compound  system  functional  remark  result
gaseous Ta(vinyl)F4  name: tetrafluoro(vinyl)tantalum  ωB97M-V//ωB97X-D3(BJ)  -  carbon 2p content of the orbital vacated by vertical electron removal 90 %; share of the vertical-ionization hole orbital not accounted for by the isolated atoms' occupied shells 4 %; r_rms of the orbital vacated on vertical ionisation 1.4 angstrom
gaseous GaMe3  name: trimethylgallium (TMGa)  ωB97M-V//ωB97X-D3(BJ)  -  carbon 2p content of the orbital vacated by vertical electron removal 75 %; gallium 4p content of the orbital vacated by vertical electron removal 10 %; hydrogen 1s content of the orbital vacated by vertical electron removal 7 %; carbon 2s content of the orbital vacated by vertical electron removal 4 %; r_rms of the orbital vacated on vertical ionisation 1.9 angstrom
gaseous PH2Ph  name: phenylphosphine  ωB97M-V//ωB97X-D3(BJ)  -  carbon 2p content of the orbital vacated by vertical electron removal 90 %; hydrogen 1s content of the orbital vacated by vertical electron removal 5 %; r_rms of the orbital vacated on vertical ionisation 2.0 angstrom
gaseous IrCp(CO)(PH3)  name: carbonyl(cyclopentadienyl)(phosphine)iridium  ωB97M-V//ωB97X-D3(BJ)  -  carbon 2p content of the orbital vacated by vertical electron removal 47 %; iridium 5d content of the orbital vacated by vertical electron removal 34 %; oxygen 2p content of the orbital vacated by vertical electron removal 7 %; hydrogen 1s content of the orbital vacated by vertical electron removal 6 %; share of the vertical-ionization hole orbital not accounted for by the isolated atoms' occupied shells 4 %; r_rms of the orbital vacated on vertical ionisation 2.1 angstrom
gaseous CClI  name: chloroiodomethylene  ωB97M-V//ωB97X-D3(BJ)  -  carbon 2p content of the orbital vacated by vertical electron removal 36 %; iodine 5p content of the orbital vacated by vertical electron removal 29 %; carbon 2s content of the orbital vacated by vertical electron removal 18 %; chlorine 3p content of the orbital vacated by vertical electron removal 15 %; r_rms of the orbital vacated on vertical ionisation 1.8 angstrom
gaseous iPr  name: isopropyl radical  ωB97M-V//ωB97X-D3(BJ)  -  carbon 2p content of the orbital vacated by vertical electron removal 80 %; hydrogen 1s content of the orbital vacated by vertical electron removal 19 %; r_rms of the orbital vacated on vertical ionisation 1.5 angstrom
gaseous CFI2  name: fluorodiiodomethyl radical  ωB97M-V//ωB97X-D3(BJ)  -  carbon 2p content of the orbital vacated by vertical electron removal 44 %; iodine 5p content of the orbital vacated by vertical electron removal 38 %; fluorine 2p content of the orbital vacated by vertical electron removal 8 %; carbon 2s content of the orbital vacated by vertical electron removal 6 %; r_rms of the orbital vacated on vertical ionisation 1.9 angstrom
gaseous tBu  name: tert-butyl radical  ωB97M-V//ωB97X-D3(BJ)  -  carbon 2p content of the orbital vacated by vertical electron removal 72 %; hydrogen 1s content of the orbital vacated by vertical electron removal 26 %; r_rms of the orbital vacated on vertical ionisation 1.6 angstrom
gaseous C6H5I  name: iodobenzene  ωB97M-V//ωB97X-D3(BJ)  -  carbon 2p content of the orbital vacated by vertical electron removal 49 %; iodine 5p content of the orbital vacated by vertical electron removal 49 %; r_rms of the orbital vacated on vertical ionisation 2.4 angstrom
gaseous HfCpH3  name: (cyclopentadienyl)trihydridohafnium  ωB97M-V//ωB97X-D3(BJ)  -  carbon 2p content of the orbital vacated by vertical electron removal 86 %; hafnium 5d content of the orbital vacated by vertical electron removal 10 %; r_rms of the orbital vacated on vertical ionisation 1.7 angstrom
gaseous ZnMe(SiH3)  name: methyl(silyl)zinc  ωB97M-V//ωB97X-D3(BJ)  -  carbon 2p content of the orbital vacated by vertical electron removal 39 %; silicon 3p content of the orbital vacated by vertical electron removal 39 %; hydrogen 1s content of the orbital vacated by vertical electron removal 5 %; silicon 3s content of the orbital vacated by vertical electron removal 5 %; share of the vertical-ionization hole orbital not accounted for by the isolated atoms' occupied shells 8 %; r_rms of the orbital vacated on vertical ionisation 2.2 angstrom
gaseous AlF3(C2H4)  name: (ethylene)trifluoroaluminium  ωB97M-V//ωB97X-D3(BJ)  -  carbon 2p content of the orbital vacated by vertical electron removal 72 %; fluorine 2p content of the orbital vacated by vertical electron removal 24 %; share of the vertical-ionization hole orbital not accounted for by the isolated atoms' occupied shells 5 %; r_rms of the orbital vacated on vertical ionisation 1.8 angstrom
gaseous PdCp  name: (cyclopentadienyl)palladium  ωB97M-V//ωB97X-D3(BJ)  a structure keeps a stray imaginary mode  carbon 2p content of the orbital vacated by vertical electron removal 57 %; palladium 4d content of the orbital vacated by vertical electron removal 42 %; r_rms of the orbital vacated on vertical ionisation 1.8 angstrom
gaseous RuMeCl  name: chloro(methyl)ruthenium  ωB97M-V//ωB97X-D3(BJ)  a ground state's spin is unsure  carbon 2p content of the orbital vacated by vertical electron removal 46 %; ruthenium 5s content of the orbital vacated by vertical electron removal 24 %; ruthenium 4d content of the orbital vacated by vertical electron removal 21 %; share of the vertical-ionization hole orbital not accounted for by the isolated atoms' occupied shells 5 %; r_rms of the orbital vacated on vertical ionisation 1.6 angstrom
gaseous ZrCpH3  name: (cyclopentadienyl)trihydridozirconium  ωB97M-V//ωB97X-D3(BJ)  -  carbon 2p content of the orbital vacated by vertical electron removal 84 %; zirconium 4d content of the orbital vacated by vertical electron removal 12 %; r_rms of the orbital vacated on vertical ionisation 1.7 angstrom
gaseous SnMe3(vinyl)  name: trimethyl(vinyl)tin  ωB97M-V//ωB97X-D3(BJ)  -  carbon 2p content of the orbital vacated by vertical electron removal 85 %; tin 5p content of the orbital vacated by vertical electron removal 8 %; r_rms of the orbital vacated on vertical ionisation 2.4 angstrom